Simulation summary

| Crystal | Symmetry | System | Functional | Remark | Result |
|---|---|---|---|---|---|
| CaCu2SiS4 | I-42m | (001) surface plane | r²SCAN | on (001), next to Cu and S | kinetic barrier to dissociative adsorption of H2 gas with the r2SCAN meta-GGA 1.4 eV; transition-state (TS) energy for H2 splitting at the r2SCAN level 1.40 eV; dissociative chemisorption energy of H2 with fragments on neighbouring sites at the r²SCAN level 1.25 eV |
| barium hafnium oxide (Ba2HfO4) | I4/mmm | - | GGA-PBEsol | - | bulk modulus 121 GPa |